amorphous InGaZnO4 of low density (5.24 g/cm³), O atom (bonded to 1 In and 2 Ga; 3.22 Å from the defect) at an O vacancy holding one H (charge -1; as H on metal; the missing O was bonded to 1 In, 1 Ga and 1 Zn; nearest metals Zn at 1.6 Å, Ga at 2.1 Å, In at 2.7 Å, In at 3.6 Å and In at 3.7 Å) by LAK on r2SCAN geometries (remark: such values missed their lab check; a learned potential made the glass; metals trap two of the electrons, and in HSE06 such forms are almost never as stable as charge +1; includes a lasting rearrangement of the glass) => ¹⁷O NMR quadrupolar coupling parameter C_Q -3.43 MHz